First-principles data

A surface C atom (bonded to 3 H, and to O of the adsorbate; 1.5 Å below the adsorbate-free surface's top heavy atom) beside reacted atomic O (turned into CH3O (with CH3 from the slab, on Si)) on silylated SiO$_2$ (α-cristobalite, (101) face) with 2.4 –OSi(CH₃)₃ and 2.4 residual OH per nm² (adsorbed at an areal density of 0.61/nm²) was studied in HSE06 ΔSCF on r2SCAN+rVV10 geometries (remark: its lab check passed, but had no case like this; one of several forms of this termination; other products may be lower), where its C 1s core-electron binding energy (CEBE) from the adsorbate-free substrate's vacuum level on a scale anchored to one measured line equals 291.46 eV.